compound & case & theory & remark & result \\
\hline
Y-O bond breaking by H$_2$O$_2$(aq), without O-O scission, in Y$_2$O$_3$ modeled as an YCl$_2$(H$_2$O)-OY(OH)$_2$(H$_2$O) cluster & explicit solvation by 3 further H2O, 1 mol dm⁻³ etchant, mechanism in which the metal first coordinates the new ligand & r2SCAN-D4/SMD//B3LYP-D4 & this method missed its lab check; a structure keeps a stray imaginary mode; includes the metal's uptake of water; the metal may hold too few waters; forms with a further bridge, which can be much lower, were left out & relative Gibbs energy of intermediate 1 (bond intact, new group other than H2O on the metal center, 25 °C, separated reactants = 0) -114.2 kJ/mol \\
the aqueous cleavage of the Si-P bond of SiF3-PH2 (a cluster model of phosphorus-doped silicon) by water & 3 further explicit waters, in pure water, associative path & LC-ωPBE-D3(BJ)/SMD//B3LYP-D4 & this method missed its lab check & G$_{rel}$ of the 1st intermediate (adduct, T = 25 °C, referenced to separated reactants) 9.8 kJ/mol; ΔG(IM2) relative to isolated reactants (adduct, T = 25 °C) 8.9 kJ/mol; ΔG(TS3, 2 H transfers) vs. separated reactants at 25 °C 31.7 kJ/mol; Gibbs free energy of the third intermediate (adduct) relative to the separated reactants at 25 °C -6.1 kJ/mol; ΔG for forming the fourth intermediate, an adduct, from the isolated reactants at 25 °C -36.0 kJ/mol; Gibbs free energy of the 5th TS referenced to reactants at infinite separation, Si–P bond cleavage and H transfer, T = 25 °C -24.8 kJ/mol \\